Simulation summary

Compound  Functional  Remark  Result
Mn adatom on Ag(111)  transition-state theory on PBEsol with r2SCAN+rVV10's prefactor  the same calculation in r2SCAN+rVV10 missed its lab check on barriers; only a scale, as the barrier is under 3 kT  surface-diffusion hop rate per path, lowest-barrier direction, 25 °C 1.9e+11 s⁻¹; surface-diffusion hop rate per path, lowest-barrier direction, 100 °C 2.9e+11 s⁻¹; surface-diffusion hop rate per path, lowest-barrier direction, 250 °C 4.7e+11 s⁻¹; surface-diffusion hop rate per path, lowest-barrier direction, 400 °C 6.1e+11 s⁻¹
one Cu adatom on Cu(111) with substitutional Pd at x = 0.25 in the first atomic layer  transition-state theory on RPBE with r2SCAN+rVV10's prefactor  not checked against measurements; the added element's arrangement is assumed  surface-diffusion hop rate per path, lowest-barrier direction, 25 °C 2.7e+10 s⁻¹; surface-diffusion hop rate per path, lowest-barrier direction, 100 °C 6.3e+10 s⁻¹
single Mo adatom on a pseudomorphic W bilayer on Mo(110)  transition-state theory on RPBE with r2SCAN+rVV10's prefactor  not checked against measurements; the added element's arrangement is assumed  surface-diffusion hop rate per path, lowest-barrier direction, 25 °C 0.27 s⁻¹; surface-diffusion hop rate per path, lowest-barrier direction, 100 °C 100 s⁻¹; surface-diffusion hop rate per path, lowest-barrier direction, 250 °C 91000 s⁻¹; surface-diffusion hop rate per path, lowest-barrier direction, 400 °C 3.9e+06 s⁻¹
a single O adatom on Co(0001)  transition-state theory on r2SCAN+rVV10 with RPBE's prefactor  this method missed its lab check on barriers  surface-diffusion hop rate per path, lowest-barrier direction, 25 °C 5.5e+07 s⁻¹; surface-diffusion hop rate per path, lowest-barrier direction, 100 °C 5.9e+08 s⁻¹; surface-diffusion hop rate per path, lowest-barrier direction, 250 °C 9e+09 s⁻¹; surface-diffusion hop rate per path, lowest-barrier direction, 400 °C 4.1e+10 s⁻¹
single Au adatom on Au(111) under 1.5% biaxial tensile strain  transition-state theory on RPBE with r2SCAN+rVV10's prefactor  not checked against measurements; only a scale, as the barrier is under 3 kT  surface-diffusion hop rate per path, lowest-barrier direction, 250 °C 8.5e+10 s⁻¹; surface-diffusion hop rate per path, lowest-barrier direction, 400 °C 1.6e+11 s⁻¹
a single Rh adatom on Rh(111) with Ni in a quarter of its top layer  transition-state theory on PBEsol  not checked against measurements; functionals disagree on its spin; the added element's arrangement is assumed  surface-diffusion hop rate per path, lowest-barrier direction, 25 °C 1.1e+08 s⁻¹; surface-diffusion hop rate per path, lowest-barrier direction, 100 °C 8.1e+08 s⁻¹; surface-diffusion hop rate per path, lowest-barrier direction, 250 °C 8.3e+09 s⁻¹; surface-diffusion hop rate per path, lowest-barrier direction, 400 °C 3e+10 s⁻¹
isolated Cu adatom on W(110) with 25% Mo in the top layer  transition-state theory on r2SCAN+rVV10  not checked against measurements; the added element's arrangement is assumed  surface-diffusion hop rate per path, lowest-barrier direction, 25 °C 350000 s⁻¹; surface-diffusion hop rate per path, lowest-barrier direction, 100 °C 7.8e+06 s⁻¹; surface-diffusion hop rate per path, lowest-barrier direction, 250 °C 2.7e+08 s⁻¹; surface-diffusion hop rate per path, lowest-barrier direction, 400 °C 1.9e+09 s⁻¹
Co monomer on a monolayer of Pt strained pseudomorphically to Ru(0001)  transition-state theory on PBEsol with r2SCAN+rVV10's prefactor  not checked against measurements; the added element's arrangement is assumed  surface-diffusion hop rate per path, lowest-barrier direction, 25 °C 3.6e+10 s⁻¹; surface-diffusion hop rate per path, lowest-barrier direction, 100 °C 8.3e+10 s⁻¹
one adsorbed Co atom on a (110)-oriented Ta substrate compressed by 1.5% along both in-plane directions  transition-state theory on r2SCAN+rVV10  not checked against measurements; functionals disagree on its spin  surface-diffusion hop rate per path, lowest-barrier direction, 25 °C 56000 s⁻¹; surface-diffusion hop rate per path, lowest-barrier direction, 100 °C 1.9e+06 s⁻¹; surface-diffusion hop rate per path, lowest-barrier direction, 250 °C 1.1e+08 s⁻¹; surface-diffusion hop rate per path, lowest-barrier direction, 400 °C 1e+09 s⁻¹
Cu adatom on pseudomorphic 2 ML Ru/Ir(111)  transition-state theory on RPBE with r2SCAN+rVV10's prefactor  not checked against measurements; the added element's arrangement is assumed  surface-diffusion hop rate per path, lowest-barrier direction, 25 °C 5.1e+10 s⁻¹
single Ni atom adsorbed on Ni(111)  transition-state theory on RPBE  the same calculation in r2SCAN+rVV10 missed its lab check on barriers  surface-diffusion hop rate per path, lowest-barrier direction, 25 °C 5.5e+10 s⁻¹
a single Ru adatom on TiN(111), with a full layer of O in the places of the next N  transition-state theory on rev-vdW-DF2 with r2SCAN+rVV10's prefactor  the same calculation in r2SCAN+rVV10 missed its lab check on barriers; an idealized termination  surface-diffusion hop rate per path, lowest-barrier direction, 25 °C 0.58 s⁻¹; surface-diffusion hop rate per path, lowest-barrier direction, 100 °C 220 s⁻¹; surface-diffusion hop rate per path, lowest-barrier direction, 250 °C 200000 s⁻¹; surface-diffusion hop rate per path, lowest-barrier direction, 400 °C 8.5e+06 s⁻¹
single Pt atom adsorbed on a pseudomorphic Ag single layer on Pt(111)  transition-state theory on r2SCAN+rVV10 with PBEsol's prefactor  not checked against measurements; the slab's magnetism may be an artefact; the added element's arrangement is assumed; only a scale, as the barrier is under 3 kT  surface-diffusion hop rate per path, lowest-barrier direction, 100 °C 1.2e+11 s⁻¹; surface-diffusion hop rate per path, lowest-barrier direction, 250 °C 2.6e+11 s⁻¹; surface-diffusion hop rate per path, lowest-barrier direction, 400 °C 4e+11 s⁻¹